Calculated properties

Within SevenNet-l3i5 (machine-learned potential), CsAcF4 [No. 123] is found to have a formation enthalpy of -3.77 eV per atom. Zr2VSi2Ge [No. 65] was studied in HSE06 hybrid DFT, where its electronic density of states near the Fermi level (within about 0.2 eV) equals 0.367 states/eV per atom, its spin polarization ratio near the Fermi energy equals 3.88 % and its largest local magnetic moment (spin contribution) equals 0.924 Bohr magnetons. Within SG4, AcLaTl2Se4 [No. 10] is found to have a formation enthalpy of -1.35 eV per atom. Within r2SCAN meta-GGA, Sr3CaSb4N4 [No. 8] is found to have a Γ-point frequency of the computational cell's topmost phonon branch of 650.7 cm-1 and an enthalpy of mixing ΔH_mix from the P21/m end members CaSbN and SrSbN of 9.307 meV per atom. Within r2SCAN meta-GGA, Nb2Ag [No. 140] (on the lattice of Nb2Pd) is found to have an average distance from each atom to its closest neighbor of 2.584 Å and an average distance from the Ag site to its 10 nearest neighbors of 2.729 Å. CaAl3Ge [No. 8] was studied in DFT (PBEsol), where its mean atomic volume equals 20.2 Å3/atom. Within DFT (PBEsol), Cs2ThAu2Te4 [C2/m] (remark: doubtful) is found to have a hole effective mass m_h* harmonically averaged over directions of 0.357 m_0. Within r²SCAN+D3(BJ), B3 magnesium selenide (+1.5% biaxial strain in the (001) plane) is found to have a mean atomic volume of 26.1 Å3/atom. Within HISS, Al2Si2S3O3 [No. 1] is found to have a mean atomic volume of 14.2 Å3/atom. Ag3Sn4 [No. 166] was studied in DFT (PBEsol), where its formation enthalpy equals 0.00 eV per atom. Within DFT (PBEsol), La4Pt4SbAs3 [No. 44] is found to have a wavenumber of the lowest-lying optical phonon at the Brillouin zone centre (negative if imaginary) of -45.32 cm-1. Within r2SCAN meta-GGA, Ta2CrIr [No. 123] (-1.2% biaxial strain in the (001) plane) is found to have a length of lattice vector a of 3.098 Å, a unit-cell edge length c of 6.338 Å, a crystal density of 16.54 g/cm3, an average distance from each atom to its closest neighbor of 2.673 Å, a shortest Ta–neighbor distance in the first coordination shell of 2.641 Å and a longest center-to-vertex distance in the Ta coordination polyhedron of 3.388 Å.